Simulation summary

Within CCSD(T)//PBE0-D3(BJ), the gas-phase reaction Fe(C6H6)(cod) → Fe(C6H6) + cod (cod: 1,5-cyclooctadiene) (remark: not checked against measurements; the program warned about an electronic state) is found to have a bond dissociation enthalpy at 298 K of 274.2 kJ mol⁻¹.
Within CCSD(T)//PBE0-D3(BJ), the gas-phase reaction CrBr → Cr + Br (remark: the program warned about an electronic state) is found to have a bond dissociation enthalpy at 298 K of 324.5 kJ mol⁻¹.